First-principles data

compound & space group & functional & result \\
\hline
Mg2Al3Sn & R-3m & r²SCAN & mean Bader charge (Mg) 1.50 e; mean Bader charge (Al) -0.38 e; mean Bader charge (Sn) -1.86 e \\
Zr5C4N & R-3m & r²SCAN & mean Bader charge (Zr) 2.02 e; mean Bader charge (C) -2.06 e; mean Bader charge (N) -1.88 e \\
Mg3Ag3AuZn2 & P-62m & r²SCAN & mean Bader charge (Mg) 1.56 e; mean Bader charge (Ag) -0.77 e; mean Bader charge (Au) -1.80 e; mean Bader charge (Zn) -0.27 e \\
ScMg2Ru & P4mm & r²SCAN & mean Bader charge (Sc) 1.36 e; mean Bader charge (Mg) 0.68 e; mean Bader charge (Ru) -2.71 e \\
Rb$_{3}$La$_{3}$ZrSe$_{8}$ & R$\bar{3}$m & r2SCAN+rVV10 & mean Bader charge (Rb) 0.80 e; mean Bader charge (La) 1.85 e; mean Bader charge (Zr) 2.10 e; mean Bader charge (Se) -1.26 e \\
FeSi$_{3}$ & P2$_{1}$/m & r²SCAN & mean Bader charge (Fe) -0.69 e; mean Bader charge (Si) 0.23 e \\
Ba$_{6}$Cu$_{2}$Al & Immm & r²SCAN & mean Bader charge (Ba) 0.81 e; mean Bader charge (Cu) -1.29 e; mean Bader charge (Al) -2.01 e \\
SmZn & Pm-3m & r²SCAN & mean Bader charge (Sm) 1.19 e; mean Bader charge (Zn) -1.19 e \\
C$_{8}$H$_{12}$N$_{6}$O$_{6}$ & P2$_{1}$/c & r2SCAN+rVV10 & mean Bader charge (C) 1.14 e; mean Bader charge (H) 0.50 e; mean Bader charge (O) -1.19 e; mean Bader charge (N) -1.34 e \\
ScHfN$_{2}$ & P6$_{3}$/mmc & r²SCAN & mean Bader charge (Sc) 1.70 e; mean Bader charge (Hf) 2.21 e; mean Bader charge (N) -1.95 e \\
NbMn$_{2}$P$_{12}$ & C2/c & r²SCAN & mean Bader charge (Nb) 1.47 e; mean Bader charge (Mn) 0.55 e; mean Bader charge (P) -0.21 e \\
MgNiIrSn & I$\bar{4}$m2 & r²SCAN & mean Bader charge (Mg) 1.62 e; mean Bader charge (Ni) -0.35 e; mean Bader charge (Ir) -1.70 e; mean Bader charge (Sn) 0.43 e \\